{"formula": "polar orthorhombic (Pca21) Hf0.5Zr0.5O2 with La on 6.25% of the cation sites and Ta on 6.25% of the cation sites", "case": "(001) film at +2% biaxial strain, one quasi-random Hf14Zr14La2Ta2O64 cell, lowest unconstrained path found for polarization reversal in 32 formula units", "xc": "r2SCAN", "remark": "not checked against measurements; the path passes a structure below both polar states; its saddle is one of uniform reversal", "switching barrier [meV per formula unit]": 1.0}
{"formula": "Be and Ge co-doped wurtzite AlN (8.33% and 8.33% of cation sites, respectively)", "case": "fully relaxed, one Al₄₀Be₄Ge₄N₄₈ SQS, lowest unconstrained polarization switching pathway found for 48 f.u.", "xc": "HSE06 on r2SCAN+rVV10 geometries", "remark": "not checked against measurements", "switching barrier [meV per formula unit]": 81.7}
{"formula": "Mg and W co-doped wurtzite GaN (37.5% and 12.5% of cation sites, respectively)", "case": "stress-free, single Ga₂₄Mg₁₈W₆N₄₈ special quasirandom structure, collective polarization reversal through the hexagonal-BN-like intermediate", "xc": "r2SCAN+rVV10", "remark": "not checked against measurements; an electronic state is unsure", "switching barrier [meV per formula unit]": 118.6, "energy of the reversed state relative to the start, with the dopants left in place [meV per formula unit]": 17.2, "spontaneous polarization (half the charge switched along c) [μC/cm²]": 116.5}
{"formula": "polar orthorhombic (Pca21) ZrO2 with N on 3.12% of the anion sites and F on 3.12% of the anion sites", "case": "stress-free, Zr32O60N2F2 cell, uniform polarization reversal with oxygen crossing the cation planes, through Pbcm", "xc": "r2SCAN+rVV10", "remark": "not checked against measurements", "switching barrier [meV per formula unit]": 132.5, "energy of the reversed state relative to the start, with the dopants left in place [meV per formula unit]": 8.6, "spontaneous polarization (half the charge switched along c) [μC/cm²]": 65.0}
{"formula": "polar orthorhombic (Pca21) ZrO₂ with La on 6.25% of the cation sites and Cl on 3.12% of the anion sites", "case": "zero external stress, single Zr₃₀La₂O₆₂Cl₂ SQS cell, concerted ferroelectric switching via tetragonal geometry", "xc": "r2SCAN", "remark": "not checked against measurements", "switching barrier [meV per formula unit]": 67.9, "energy of the reversed state relative to the start, with the dopants left in place [meV per formula unit]": 28.6, "spontaneous polarization (half the charge switched along c) [μC/cm²]": 48.5}
{"formula": "polar o-HfO₂ with 6.25% of the cations replaced by Mg and 3.12% of the O sites left vacant as compensation", "case": "film orientation (111), biaxial strain 0%, one Hf₃₀Mg₂O₆₂ SQS, switching path: uniform, polar ↔ spacer layer swap", "xc": "r2SCAN+rVV10", "remark": "not checked against measurements; the band's highest image may be no saddle; another path to the same state is lower", "switching barrier [meV per formula unit]": 93.5}
{"formula": "polar o-Hf₀.₅Zr₀.₅O₂ with 12.5% of the cations replaced by Cr and 3.12% of the O sites left vacant as compensation", "case": "unstressed, a single quasi-random Hf₁₄Zr₁₄Cr₄O₆₂ supercell, uniform P reversal in which polar and spacer layers trade places", "xc": "r2SCAN", "remark": "not checked against measurements", "switching barrier [meV per formula unit]": 25.5, "energy of the reversed state relative to the start, with the dopants left in place [meV per formula unit]": -0.1, "spontaneous polarization (half the charge switched along c) [μC/cm²]": 36.8}
{"formula": "polar orthorhombic (Pca21) HfO2 with La on 12.5% of the cation sites and compensating vacancies on 3.12% of the O sites", "case": "(001) film at 0% biaxial strain, one quasi-random Hf28La4O62 cell, lowest unconstrained path found for polarization reversal in 32 formula units", "xc": "LDA", "remark": "not checked against measurements", "switching barrier [meV per formula unit]": 80.9}
{"formula": "polar orthorhombic (Pca21) HfO₂ with Gd on 12.5% of the cation sites and F on 6.25% of the anion sites", "case": "zero external stress, single Hf₂₈Gd₄O₆₀F₄ SQS cell, concerted ferroelectric switching via tetragonal geometry", "xc": "LDA", "remark": "not checked against measurements", "switching barrier [meV per formula unit]": 75.4, "energy of the reversed state relative to the start, with the dopants left in place [meV per formula unit]": 32.3, "spontaneous polarization (half the charge switched along c) [μC/cm²]": 49.9}
{"formula": "polar o-Hf₀.₂₅Zr₀.₇₅O₂ with 3.12% of the cations replaced by Sr and 1.56% of the O sites left vacant as compensation", "case": "unstressed, a single quasi-random Zr₂₄Hf₇SrO₆₃ supercell, uniform P reversal in which polar and spacer layers trade places", "xc": "r2SCAN", "remark": "not checked against measurements", "switching barrier [meV per formula unit]": 49.2, "energy of the reversed state relative to the start, with the dopants left in place [meV per formula unit]": 18.3, "spontaneous polarization (half the charge switched along c) [μC/cm²]": 46.9}
{"formula": "wurtzite Al₀.₆₇Sc₀.₃₃N with 16.7% Y on the cation sublattice", "case": "(0001) film biaxially strained by -2%, one Al₂₄Sc₁₆Y₈N₄₈ SQS, P reversal in 48 f.u., lowest path found, path unconstrained", "xc": "PBEsol", "remark": "not checked against measurements", "switching barrier [meV per formula unit]": 51.8}
{"formula": "Zn and Sn co-doped wurtzite GaN (25% and 25% of cation sites, respectively)", "case": "fully relaxed, one Ga₂₄Zn₁₂Sn₁₂N₄₈ SQS, lowest unconstrained polarization switching pathway found for 48 f.u.", "xc": "r2SCAN+rVV10", "remark": "not checked against measurements", "switching barrier [meV per formula unit]": 105.2}
{"formula": "polar orthorhombic HfO₂ (space group Pca2_1) with 3.12% of the cations replaced by Ba and 6.25% by Nb", "case": "unstressed, a single quasi-random Hf₂₉Nb₂BaO₆₄ supercell, uniform P reversal in which polar and spacer layers trade places", "xc": "r2SCAN+rVV10", "remark": "not checked against measurements; another path to the same state is lower", "switching barrier [meV per formula unit]": 71.9}
{"formula": "polar o-HfO₂ with 6.25% of the cations replaced by Er and 1.56% of the O sites left vacant as compensation", "case": "(111) film, 0% biaxial strain, Hf₃₀Er₂O₆₃ SQS cell, homogeneous polarization switching via the tetragonal phase", "xc": "r2SCAN", "remark": "not checked against measurements", "switching barrier [meV per formula unit]": 69.0, "energy of the reversed state relative to the start, with the dopants left in place [meV per formula unit]": 15.5, "spontaneous polarization (half the charge switched along c) [μC/cm²]": 47.7}
{"formula": "wurtzite GaN with Mg on 16.7% of the cation sites and Hf on 16.7% of the cation sites", "case": "(0001) film at +2% biaxial strain, one quasi-random Ga32Mg8Hf8N48 cell, uniform polarization reversal through the layered hexagonal structure", "xc": "r2SCAN+rVV10", "remark": "not checked against measurements", "switching barrier [meV per formula unit]": 245.1, "energy of the reversed state relative to the start, with the dopants left in place [meV per formula unit]": -0.7, "spontaneous polarization (half the charge switched along c) [μC/cm²]": 110.5}
{"formula": "wurtzite GaN with Zn on 8.33% of the cation sites and Si on 8.33% of the cation sites", "case": "(0001) film at +2% biaxial strain, one quasi-random Ga40Zn4Si4N48 cell, uniform polarization reversal through the layered hexagonal structure", "xc": "HSE06 on r2SCAN+rVV10 geometries", "remark": "not checked against measurements", "switching barrier [meV per formula unit]": 468.8}
{"formula": "polar orthorhombic Hf₀.₅Zr₀.₅O₂ (space group Pca2_1) with 3.12% of the cations replaced by Mg and 6.25% by Ta", "case": "zero external stress, single Zr₁₅Hf₁₄Ta₂MgO₆₄ SQS cell, concerted ferroelectric switching via tetragonal geometry", "xc": "HSE06 on r2SCAN+rVV10 geometries", "remark": "not checked against measurements", "switching barrier [meV per formula unit]": 53.6}
{"formula": "wurtzite AlN with Mg and Hf substituting for 12.5% and 12.5% of all cations, respectively, and confined to every second (0001) plane", "case": "no applied stress, Al₃₆Mg₆Hf₆N₄₈ supercell, polarization reversed uniformly by way of the layered hexagonal phase", "xc": "LDA", "remark": "not checked against measurements", "switching barrier [meV per formula unit]": 110.7, "energy of the reversed state relative to the start, with the dopants left in place [meV per formula unit]": -0.1, "spontaneous polarization (half the charge switched along c) [μC/cm²]": 124.6}
{"formula": "wurtzite ZnS with 16.7% Ca on the cation sublattice", "case": "stress-free, single Zn₄₀Ca₈S₄₈ special quasirandom structure, collective polarization reversal through the hexagonal-BN-like intermediate", "xc": "r2SCAN+rVV10", "remark": "not checked against measurements", "switching barrier [meV per formula unit]": 238.6, "energy of the reversed state relative to the start, with the dopants left in place [meV per formula unit]": 0.9, "spontaneous polarization (half the charge switched along c) [μC/cm²]": 56.7}
{"formula": "polar orthorhombic (Pca21) ZrO₂ with N on 3.12% of the anion sites and compensating vacancies on 1.56% of the O sites", "case": "(001) thin film, ε_biaxial = +2%, Zr₃₂O₆₁N₂ supercell, coherent switching via Pbcm with oxygen passing through the cation layers", "xc": "r2SCAN+rVV10", "remark": "not checked against measurements", "switching barrier [meV per formula unit]": 155.4, "energy of the reversed state relative to the start, with the dopants left in place [meV per formula unit]": 17.2, "spontaneous polarization (half the charge switched along c) [μC/cm²]": 69.2}
{"formula": "polar orthorhombic (Pca21) Hf0.5Zr0.5O2 with Sr on 3.12% of the cation sites and compensating vacancies on 1.56% of the O sites", "case": "(001) film at 0% biaxial strain, one quasi-random Zr16Hf15SrO63 cell, uniform polarization reversal through the tetragonal structure", "xc": "r2SCAN", "remark": "not checked against measurements", "switching barrier [meV per formula unit]": 57.5, "energy of the reversed state relative to the start, with the dopants left in place [meV per formula unit]": 27.7, "spontaneous polarization (half the charge switched along c) [μC/cm²]": 46.8}
{"formula": "polar o-HfO₂ with 6.25% of the cations replaced by Sc and 1.56% of the O sites left vacant as compensation", "case": "(001) film, +1% biaxial strain, Hf₃₀Sc₂O₆₃ SQS cell, homogeneous polarization switching via Pbcm with O crossing the cation planes", "xc": "PBEsol", "remark": "not checked against measurements", "switching barrier [meV per formula unit]": 167.6, "energy of the reversed state relative to the start, with the dopants left in place [meV per formula unit]": 1.9, "spontaneous polarization (half the charge switched along c) [μC/cm²]": 67.9}
{"formula": "wurtzite AlN with Y on 8.33% of the cation sites", "case": "(0001) film at 0% biaxial strain, one quasi-random Al44Y4N48 cell, uniform polarization reversal through the layered hexagonal structure", "xc": "HSE06 on r2SCAN+rVV10 geometries", "remark": "not checked against measurements", "switching barrier [meV per formula unit]": 401.5}
{"formula": "wurtzite GaN with 33.3% Lu on the cation sublattice", "case": "(0001) film biaxially strained by -1%, one Ga₃₂Lu₁₆N₄₈ SQS, P reversal in 48 f.u., lowest path found, path unconstrained", "xc": "PBEsol", "remark": "not checked against measurements", "switching barrier [meV per formula unit]": 74.7}